{"compound": "Ag0.25Se0.75 glass", "method": "r2SCAN+rVV10", "remark": "a learned potential made the glass; this method failed its lab check; its conductivities tend to be low", "vibrational thermal conductivity at 100 K in the Allen–Feldman model [W/(m K)]": 0.177, "vibrational thermal conductivity at 150 K in the Allen–Feldman model [W/(m K)]": 0.186, "vibrational thermal conductivity at 200 K in the Allen–Feldman model [W/(m K)]": 0.189, "vibrational thermal conductivity at 250 K in the Allen–Feldman model [W/(m K)]": 0.191, "vibrational thermal conductivity at 400 K in the Allen–Feldman model [W/(m K)]": 0.193, "vibrational thermal conductivity at 500 K in the Allen–Feldman model [W/(m K)]": 0.193}
{"compound": "Al2O3-La2O3-Ta2O5 glass (34 mol% La2O3 and 6 mol% Ta2O5, balance Al2O3)", "method": "r2SCAN+rVV10", "remark": "a learned potential made the glass; this method failed its lab check; its conductivities tend to be low", "vibrational thermal conductivity at 600 K in the Allen–Feldman model [W/(m K)]": 0.987}
{"compound": "amorphous La59Si30Zr11 oxide", "method": "r2SCAN+rVV10", "remark": "a learned potential made the glass; this method failed its lab check; its conductivities tend to be low", "vibrational thermal conductivity at 600 K in the Allen–Feldman model [W/(m K)]": 0.756}
{"compound": "amorphous As5Te58Se37", "method": "r2SCAN+rVV10", "remark": "a learned potential made the glass; this method failed its lab check; its conductivities tend to be low", "vibrational thermal conductivity at 100 K in the Allen–Feldman model [W/(m K)]": 0.134, "vibrational thermal conductivity at 150 K in the Allen–Feldman model [W/(m K)]": 0.138, "vibrational thermal conductivity at 200 K in the Allen–Feldman model [W/(m K)]": 0.140, "vibrational thermal conductivity at 250 K in the Allen–Feldman model [W/(m K)]": 0.141, "vibrational thermal conductivity at 400 K in the Allen–Feldman model [W/(m K)]": 0.142, "vibrational thermal conductivity at 500 K in the Allen–Feldman model [W/(m K)]": 0.142}
{"compound": "Sb26Te74 glass", "method": "r2SCAN+rVV10", "remark": "a learned potential made the glass; this method failed its lab check; its conductivities tend to be low", "vibrational thermal conductivity at 100 K in the Allen–Feldman model [W/(m K)]": 0.155, "vibrational thermal conductivity at 150 K in the Allen–Feldman model [W/(m K)]": 0.161, "vibrational thermal conductivity at 200 K in the Allen–Feldman model [W/(m K)]": 0.163, "vibrational thermal conductivity at 250 K in the Allen–Feldman model [W/(m K)]": 0.164, "vibrational thermal conductivity at 400 K in the Allen–Feldman model [W/(m K)]": 0.165, "vibrational thermal conductivity at 500 K in the Allen–Feldman model [W/(m K)]": 0.166}
{"compound": "amorphous Ti50Hf30La20 oxide", "method": "r2SCAN+rVV10", "remark": "a learned potential made the glass; this method failed its lab check; its conductivities tend to be low", "vibrational thermal conductivity at 100 K in the Allen–Feldman model [W/(m K)]": 0.399, "vibrational thermal conductivity at 150 K in the Allen–Feldman model [W/(m K)]": 0.573, "vibrational thermal conductivity at 200 K in the Allen–Feldman model [W/(m K)]": 0.704, "vibrational thermal conductivity at 250 K in the Allen–Feldman model [W/(m K)]": 0.800, "vibrational thermal conductivity at 400 K in the Allen–Feldman model [W/(m K)]": 0.955, "vibrational thermal conductivity at 500 K in the Allen–Feldman model [W/(m K)]": 1.00}
{"compound": "amorphous In74Sn26 oxide", "method": "r2SCAN+rVV10", "remark": "a learned potential made the glass; this method failed its lab check; its conductivities tend to be low", "vibrational thermal conductivity at 600 K in the Allen–Feldman model [W/(m K)]": 0.876}
{"compound": "B54N46 glass (mass density 2.151 g cm⁻³)", "method": "r2SCAN+rVV10", "remark": "a learned potential made the glass; this method failed its lab check; its conductivities tend to be low", "vibrational thermal conductivity at 600 K in the Allen–Feldman model [W/(m K)]": 2.18}
{"compound": "Ta2O5-HfO2-SrO-ZrO2 glass (26.6 mol% Ta2O5, 19 mol% SrO and 16.5 mol% ZrO2, balance HfO2)", "method": "r2SCAN+rVV10", "remark": "a learned potential made the glass; this method failed its lab check; its conductivities tend to be low", "vibrational thermal conductivity at 100 K in the Allen–Feldman model [W/(m K)]": 0.368, "vibrational thermal conductivity at 150 K in the Allen–Feldman model [W/(m K)]": 0.494, "vibrational thermal conductivity at 200 K in the Allen–Feldman model [W/(m K)]": 0.589, "vibrational thermal conductivity at 250 K in the Allen–Feldman model [W/(m K)]": 0.659, "vibrational thermal conductivity at 400 K in the Allen–Feldman model [W/(m K)]": 0.774, "vibrational thermal conductivity at 500 K in the Allen–Feldman model [W/(m K)]": 0.811}
{"compound": "HfO2-SiO2-Nb2O5-Y2O3 glass (32.1 mol% SiO2, 14.2 mol% Nb2O5 and 9.3 mol% Y2O3, balance HfO2)", "method": "r2SCAN+rVV10", "remark": "a learned potential made the glass; this method failed its lab check; its conductivities tend to be low", "vibrational thermal conductivity at 600 K in the Allen–Feldman model [W/(m K)]": 0.852}
{"compound": "B0.58Si0.25H0.09C0.08 glass (mass density 1.872 g cm⁻³)", "method": "r2SCAN+rVV10", "remark": "a learned potential made the glass; this method failed its lab check; its conductivities tend to be low", "vibrational thermal conductivity at 600 K in the Allen–Feldman model [W/(m K)]": 0.774}
{"compound": "In0.41Sn0.32Zn0.27O1.525 glass", "method": "r2SCAN+rVV10", "remark": "a learned potential made the glass; this method failed its lab check; its conductivities tend to be low", "vibrational thermal conductivity at 600 K in the Allen–Feldman model [W/(m K)]": 0.893}
{"compound": "an amorphous solid of 33.9% Na2O, 66.1% SiO2 by moles", "method": "r2SCAN+rVV10", "remark": "a learned potential made the glass; this method failed its lab check; its conductivities tend to be low", "vibrational thermal conductivity at 600 K in the Allen–Feldman model [W/(m K)]": 0.833}
{"compound": "amorphous As34In6Se60", "method": "r2SCAN+rVV10", "remark": "a learned potential made the glass; this method failed its lab check; its conductivities tend to be low", "vibrational thermal conductivity at 600 K in the Allen–Feldman model [W/(m K)]": 0.151}
{"compound": "In2O3-Al2O3-ZrO2 glass (26.5 mol% Al2O3 and 23 mol% ZrO2, balance In2O3)", "method": "r2SCAN+rVV10", "remark": "a learned potential made the glass; this method failed its lab check; its conductivities tend to be low", "vibrational thermal conductivity at 100 K in the Allen–Feldman model [W/(m K)]": 0.422, "vibrational thermal conductivity at 150 K in the Allen–Feldman model [W/(m K)]": 0.577, "vibrational thermal conductivity at 200 K in the Allen–Feldman model [W/(m K)]": 0.689, "vibrational thermal conductivity at 250 K in the Allen–Feldman model [W/(m K)]": 0.769, "vibrational thermal conductivity at 400 K in the Allen–Feldman model [W/(m K)]": 0.895, "vibrational thermal conductivity at 500 K in the Allen–Feldman model [W/(m K)]": 0.934}
{"compound": "amorphous Si42N35H23 at 2.465 g/cm³", "method": "r2SCAN+rVV10", "remark": "a learned potential made the glass; this method failed its lab check; its conductivities tend to be low", "vibrational thermal conductivity at 100 K in the Allen–Feldman model [W/(m K)]": 0.392, "vibrational thermal conductivity at 150 K in the Allen–Feldman model [W/(m K)]": 0.586, "vibrational thermal conductivity at 200 K in the Allen–Feldman model [W/(m K)]": 0.725, "vibrational thermal conductivity at 250 K in the Allen–Feldman model [W/(m K)]": 0.825, "vibrational thermal conductivity at 400 K in the Allen–Feldman model [W/(m K)]": 1.00, "vibrational thermal conductivity at 500 K in the Allen–Feldman model [W/(m K)]": 1.06}